Formula & System & Functional & Remark & Desorption energy of the gaseous product [eV] \\
\hline
a-Si$_3$N$_4$ with 4.3 NH$_2$/nm² and 4.3 NH/nm² & etch step (*N)3Si(NH2) + HF(g) + NH3(g) → (*N)2SiF(NH2) + *NH + NH3(g) (HF breaking the Si-N back bond, with NH3 as the proton's relay), Si site, reactant r(Si-N) = 1.73, 1.73, 1.79, 1.79 Å, rupture of the 1.79 Å bond, A$_{cell}$ = 1.16 nm² & HSE06-D3(BJ)//r²SCAN+rVV10 & not checked against measurements; a better way to the gas may need less; its edge-sharing tetrahedra may be unusually reactive; one patch of a glass that a learned potential made; one site of one small amorphous model; other bonds change too; the product has a lower form; the surface is metastable, as it has a lower form & 0.32 \\
amorphous SiO$_2$ slab with an areal density of 4.1 OH per nm² & etch step (*O)3SiF + HF(g) + NH3(g) → (*O)2SiF2 + *OH + NH3(g) (HF breaking the Si-O back bond, with NH3 as the proton's relay), initial first coordination shell of one Si: F at 1.59 Å and O at 1.60, 1.63, 1.63 Å, in-plane cell area 1.45 nm² & RPBE//r²SCAN+rVV10 & not checked against measurements; a better way to the gas may need less; one patch of a glass that a learned potential made; one site of one small amorphous model; the reference surface relaxed to a lower form; the surface is metastable, as it has a lower form & 0.41 \\
bare GaAs(110) slab & etch step *AsH2 + *AsH → *As + AsH3(g) (AsH3 forming from AsH2 and a neighbouring AsH; once the site has reacted with 3 HBr), 1.35 nm² slab model & rev-vdW-DF2//r²SCAN+rVV10 & not checked against measurements; a better way to the gas may need less; the product's form varies between like surfaces & 0.84 \\
chlorinated monoclinic HfO2(-111), with 9.2 Cl per nm² & ligand transfer Cl* + SiI(CH3)3 → I* + SiCl(CH3)3, which hands I to a top Hf atom (originally bonded to 4 O and 3 Cl), 1.31 nm² cell & rev-vdW-DF2//r²SCAN+rVV10 & not checked against measurements; a far lower form of the product probably exists; includes a rearrangement after desorption; includes the strain of a crowded layer & -1.48 \\